Simulation summary

B3LYP-D4/C-PCM run on fourth transition state in the aqueous cleavage of the B-N bond of B(NH2)2-NHB(NH2)2 (a cluster model of boron nitride) by HF with H3O⁺, 3 further explicit waters, etchant at 1 mol/L, its parts already together, associative path; at this point: H transfer finished: B-N distance (bond to the leaving group) = 1.581 Å, magnitude of the imaginary frequency = 726 cm-1
r²SCAN molecular dynamics run on monolayer of MoS2, then modified (S replaced by 2 O: 2.9 per nm²), recoil ejection of S from the surface, kick along the outward normal to the S atom, which has 4 S-Mo bonds to the surface and lies 2.17 Å below the highest atom, 1.40 nm² cell at 0 K (remark: not checked against measurements) finished: outward kinetic energy left to the S once it has escaped (estimated after a recoil of 7.75 eV) = 0.81 eV, outward kinetic energy left to the S once it has escaped (estimated after a recoil of 8.385 eV) = 1.72 eV
RPBE//rev-vdW-DF2 run on the reaction Al(C2H5)F* → AlF* + C2H5* on Al-terminated NiAl(100) finished: activation barrier from the adsorbed reactant = 0.61 eV
rev-vdW-DF2 run on the reaction Rh(MeCp)(chd)* → Rh(MeCp)* + chd* on Rh(111) precovered with 5.7 NH per nm², 1.57 nm² cell, chd: 1,3-cyclohexadiene (remark: this method missed its lab check on clean surfaces' barriers; DFT didn't follow the whole path; it binds differently on the clean surface; the clean surface's value is doubtful) finished: energy of the transition state less that on the clean surface, both relative to the gas = 0.99 eV
transition-state theory on RPBE run on W monomer on Ru(0001) with a quarter of the first-layer atoms replaced by Ge (remark: not checked against measurements; the added element's arrangement is assumed; the prefactor is assumed, and may be tenfold off) finished: rate per path of exchange with a surface atom (25 °C) = 0.00094 s⁻¹, rate per path of exchange with a surface atom (100 °C) = 1.8 s⁻¹, rate per path of exchange with a surface atom (250 °C) = 10000 s⁻¹, rate per path of exchange with a surface atom (400 °C) = 1.4e+06 s⁻¹
RPBE//r²SCAN+rVV10 run on Ge(100)(2×1)-I, one I atop each dimer atom, etch step (*Ge)2(*GeI)GeI + Cl2(g) → (*Ge)2GeICl + *GeICl (Cl2 breaking the Ge-Ge dimer bond), 1.28 nm² cell (remark: not checked against measurements) finished: adsorption energy before reaction (negative if bound) = 0.08 eV, reaction energy (from the separated reactants to the product) = 0.88 eV, reaction energy (from the separated reactants to the product, at the best site found) = 0.49 eV
TASK on r²SCAN geometries run on AlAs (F-43m) with C replacing 1.56% of the Al atoms (3.4×10²⁰ cm⁻³), periodic array of neutral dopants, at the undoped r2SCAN lattice, no spin-orbit coupling (remark: not checked against measurements) finished: computed mean energy of the minority-spin C s level in the gap (above the valence band edge) = 1.76 eV, computed bottom of the minority-spin C s level in the gap (above the valence band edge) = 1.50 eV, computed top of the minority-spin C s level in the gap (above the valence band edge) = 1.83 eV, filling of the minority-spin C s level in the gap = 4 %, share on C of the minority-spin C s level in the gap = 25 %
RPBE on r²SCAN geometries run on Mo2N (dimolybdenum nitride) [No. 141], Mo-site Pt (remark: not checked against measurements; the host's order may not be its lowest; the perfect host can distort, which makes this less sure; may not be converged with the cell's size) finished: solution energy (against bulk Pt and bulk Mo) = 0.93 eV
rev-vdW-DF2 run on N(CH3)2* on Mo3Si(110) (Si-terminated) with 8.9 C per nm² pre-adsorbed, 1.35 nm² cell (remark: this method missed its lab check on clean surfaces; the surface itself rearranges; may include a further rebuilding of the surface) finished: formation energy (against CH4(g), NH3(g) and H2(g)) = 0.52 eV, change in adsorption energy from the clean surface (positive if weaker) = -0.45 eV
PW6B95-D3(BJ)//ωB97X-D3(BJ) run on product complex of the gas-phase ligand exchange AlHCl2 + AlH3 → AlH2Cl + AlH2Cl, singlet (remark: not checked against measurements) finished: enthalpy at 298 K relative to the separated reactants = -130.8 kJ/mol
r²SCAN+rVV10 run on bare (111)-oriented iridium surface, C atom (bonded to 3 H and C; one of 8 alike) of intact adsorbed Ti(OiPr)4, coverage 0.63 per nm² finished: bond length C-H = 1.09 Å, bond length C-C = 1.51 Å, height above the adsorbate-free surface's top heavy atom = 3.7 Å
HSE06-D3(BJ)//r²SCAN+rVV10 run on InN(0001) with co-adsorbed H on surrounding sites, reaction C2H5* → H* + C2H4(g) (β-hydride elimination; the group's β H atom goes to the In atom that bore the alkyl) at two neighbouring top atoms (In-C2H5 and In-H), H on three top atoms in four, 1.30 nm² cell (remark: not checked against measurements) finished: reaction energy (to the separated products) = 1.65 eV, reaction energy (to the adsorbed products, before desorption) = 0.72 eV, desorption energy of the gaseous product = 0.93 eV